Calculated properties

We ran rev-vdW-DF2 on r2SCAN+rVV10 geometries on isolated Zn atom on free-standing monolayer octahedral (1T) PtSe$_2$ with one Pt site vacant (remark: the same calculation in r2SCAN+rVV10 missed its lab check; may not be converged; the highest hop lies on one face, not in the crossing) and found that its relative energy of the permeation transition state (reference: isolated atom) is 0.03 eV and its energy at the top of the pass-through path measured from the adatom state on the pristine monolayer is 0.00 eV.
We ran RPBE on r2SCAN+rVV10 geometries on Cd single atom on freestanding graphene with a one-hexagon pore whose 6 edge atoms are singly passivated by F (remark: the same calculation in r2SCAN+rVV10 missed its lab check) and found that its relative energy of the permeation transition state (reference: isolated atom) is 3.67 eV and its energy at the top of the pass-through path measured from the adatom state on the pristine monolayer is 3.55 eV.
When single Ca atom on S-deficient freestanding monolayer GaS, one S atom removed from the top surface is calculated with rev-vdW-DF2 on r2SCAN+rVV10 geometries (remark: the same calculation in r2SCAN+rVV10 missed its lab check), the relative energy of the permeation transition state (reference: isolated atom) is -0.57 eV and the energy at the top of the pass-through path measured from the adatom state on the pristine monolayer is 1.01 eV.
When one C atom interacting with a free-standing 1H-MoS$_2$ monolayer containing one V_S on its top face is calculated with RPBE-D3(0) on r2SCAN+rVV10 geometries (remark: r2SCAN+rVV10 missed the one such barrier measured; bonds of the sheet break open; new bonds form within the sheet; partly strain, at r2SCAN+rVV10's lattice constant), the transition-state energy E$_{TS}$ for penetration (isolated-atom reference) is -2.26 eV.
When one S atom on free-standing monolayer 1H-MoS2 with O in place of one S of the upper face is calculated with RPBE-D3(0) on r2SCAN+rVV10 geometries (remark: r2SCAN+rVV10 missed the one such barrier measured; bonds of the sheet break open; the guest pulls one of the sheet's atoms from its place; changing places with one of the sheet's atoms may be far easier; partly strain, at r2SCAN+rVV10's lattice constant), the transition-state energy E$_{TS}$ for penetration (isolated-atom reference) is 3.07 eV and the TS energy for passing through the layer relative to the pristine-layer adatom is 5.11 eV.
We ran r2SCAN+rVV10 on single H atom on free-standing 1L h-BN with a four-atom vacancy of one B plus its three first neighbours (remark: not checked against measurements; roughly relaxed, and needn't be a minimum or a saddle) and found that its constrained energy at the widest channel's bottleneck relative to the free atom is 0.19 eV.
We ran RPBE-D3(0) on r2SCAN+rVV10 geometries on one Cl atom on free-standing monolayer 1H-MoS2 with one S vacancy in the upper face (remark: r2SCAN+rVV10 missed the one such barrier measured; bonds of the sheet break open; new bonds form within the sheet; the guest pulls one of the sheet's atoms from its place; partly strain, at r2SCAN+rVV10's lattice constant) and found that its transition-state energy E$_{TS}$ for penetration (isolated-atom reference) is 3.64 eV, its transition-state energy for passing through the sheet, relative to ½ Cl$_2$ is 4.94 eV and its TS energy for passing through the layer relative to the pristine-layer adatom is 4.50 eV.
We ran RPBE-D3(0) on r2SCAN+rVV10 geometries on one P atom on free-standing monolayer h-BN with a four-atom hole (one N and its three neighbours) whose 6 rim atoms are replaced by O (remark: r2SCAN+rVV10 missed the one such barrier measured; partly strain, at r2SCAN+rVV10's lattice constant) and found that its transition-state energy E$_{TS}$ for penetration (isolated-atom reference) is 2.02 eV and its TS energy for passing through the layer relative to the pristine-layer adatom is 2.15 eV.